Simulation summary

Cs$_2$RbLaBr$_6$ (space group P2$_1$/c) by HSE06 => computed least direct gap 5.91 eV, computed band gap with spin-orbit coupling 5.73 eV, computed least direct gap with spin-orbit coupling 5.73 eV
K$_3$AlP$_2$ (space group P$\bar{1}$) by r²SCAN+rVV10 => nearest neighbours (Al–P) 2.23 Å, nearest neighbours (K–P) 3.07 Å, nearest neighbours (K–K) 3.10 Å
CsTlGeBr$_4$ (space group I4mm) by r²SCAN+rVV10 => mean electron mass 0.25 m_e
Fe$_4$NiIr (space group P2$_1$/m) by r²SCAN => mean Bader charge (Fe) 0.22 e, mean Bader charge (Ni) -0.05 e, mean Bader charge (Ir) -0.84 e